We ran r²SCAN+rVV10 on the reaction O-H* + Ru(EtCp)(NC4H4) → O-Ru(EtCp)* + pyrrole (Ru(EtCp)(NC4H4) = (ethylcyclopentadienyl)(pyrrolyl)ruthenium) at a full inhibitor layer of acetic acid (bound by AcOH + OH* → C2H3O2* + H2O; 3.4 per nm²), less one molecule per cell, on amorphous SiO2 with 4.1 OH per nm² (1.45 nm² cell) (remark: one patch of a glass that a learned potential made; the slab has a lower form) and found that its Bader charge of the reacting O atom at the transition state is -1.57 e, its Bader charge of the reacting H atom at the transition state is 0.51 e, its Bader charge of the reacting Ru atom at the transition state is 0.79 e and its Bader charge of the reacting N atom at the transition state is -1.19 e.

We ran r²SCAN+rVV10 on the reaction O-H* + HfCp2Me2 → O-Hf(C5H5)2Me* + CH4 (HfCp2Me2 = bis(cyclopentadienyl)dimethylhafnium) at a full inhibitor layer of butanethiol (bound by BuSH + OH* → C4H9S* + H2O; 3.3 per nm²), less one molecule per cell, on amorphous HfO2 with 6.7 OH per nm² (1.19 nm² cell) (remark: one patch of a glass that a learned potential made) and found that its Bader charge of the reacting O atom at the transition state is -1.30 e, its Bader charge of the reacting H atom at the transition state is 0.52 e, its Bader charge of the reacting Hf atom at the transition state is 2.24 e and its Bader charge of the reacting C atom at the transition state is -0.42 e.